Computed values

## MgCu2SiTe4 (I-42m, No. 121)
TPSSh results
calculated band-gap energy: 1.40 eV